DFT results

- Ni2Cu3 (R-3m, #166): DFT (r2SCAN) average Bader charge of Ni -0.05 e, average Bader charge of Cu 0.04 e
- NiPtAu2 (P4mm): hybrid DFT (HSE06) theoretical E_g 0.00 eV
- CuAu2Te4 (C2/m): DFT (r2SCAN) unscreened Drude ħω_p 6.30 eV, smallest eigenvalue of the unscreened plasma frequency tensor 5.79 eV, energy of the lowest-lying plasmon 15.49 eV, quasi-static Q_LSPR (−ε_1/ε_2) at 633 nm 2.0, fraction of incident sunlight absorbed by an opaque specimen 23 %, VLT (10 nm film) 40 %
- AgGaIBr3 (P1, #1): r2SCAN+rVV10 C11 17.0 GPa, C12 8.7 GPa, C13 12.6 GPa, C22 16.1 GPa, C23 11.6 GPa, C33 18.7 GPa
- Nb4P2S21 (C2): r2SCAN+rVV10 in-plane electron effective mass 3.8 m_0, electron DOS mass m_de 5.2 m_0, conduction-band effective DOS at 300 K 2.9e+20 per cm³, energy offset of the second conduction band from the first 0.07 eV, hole effective mass 6.8 m_0, in-plane hole effective mass 4.6 m_0
- CuCoPtS4 (Imma, #74): DFT (r2SCAN) C44 64.1 GPa, C55 62.3 GPa, C66 52.0 GPa
- BaSr2CoO5 (I4/mcm, #140): r2SCAN+U net magnetization 0.00 μB/atom
- Ti4Zn2N (Fd-3m, #227): DFT (r2SCAN) Ti 3d electron count per atom (filled states) 3.0, titanium 3d band centre (filled states only, Fermi level at zero) -1.66 eV, Zn 3d electron count per atom (filled states) 9.9, zinc 3d band centre (filled states only, Fermi level at zero) -7.63 eV, N 2p electron count per atom (filled states) 4.2, nitrogen 2p band centre (filled states only, Fermi level at zero) -4.78 eV
- KHo2CuSe4 (Cmcm, #63): r2SCAN+rVV10 average Bader charge of K 0.81 e, average Bader charge of Ho 1.88 e, average Bader charge of Cu 0.33 e, average Bader charge of Se -1.22 e
- MnIBr2 (Cm, #8): hybrid DFT (HSE06) theoretical E_g (one spin channel) 3.87 eV
- LaZnGa2 (Pnma, #62): DFT (r2SCAN) electronic DOS at the Fermi energy 0.37 per eV per atom
- Sc5Sb4Te (Immm, #71): r2SCAN+rVV10 bulk modulus B_0 72 GPa
- PtSnO4 (I41md): DFT (r2SCAN) bulk modulus B_0 228 GPa
- V4Mn3Rh (P4/mmm, #123): DFT (r2SCAN) V 3d PDOS at E_F (states/eV/V atom) 0.86, Mn 3d PDOS at E_F (states/eV/Mn atom) 0.37, Rh 4d PDOS at E_F (states/eV/Rh atom) 1.13
- PrRu2B2 (Fddd, #70): DFT (r2SCAN) average volume per atom 14.9 Å³/atom
- Pt2Ga5 (C2/c, #15): DFT (r2SCAN) CIELAB lightness 83, CIELAB a* 0.00, yellowness (b*) -1, chroma in the CIE L*a*b* colour space 1